Computed values

DFT-HSE06 run on NaMnH₃ in Pm-3m, (111) in-plane biaxial strain of +0.75% (remark: not the ground state) finished: calculated band gap = 2.56 eV
rev-vdW-DF2 run on Ge₂BiAlS₅ in P3m1 finished: formation energy = -0.57 eV/atom
DFT-PBEsol run on KBeSb in P6₃mc (remark: doubtful) finished: mean electronic relative permittivity = 7.817, long-wavelength refractive index (mean over directions) = 2.796
GW (G0W0@PBE) run on rhombohedral KNbO₃ in R3m, (0001) in-plane biaxial strain of +1.6% finished: calculated smallest direct gap = 5.042 eV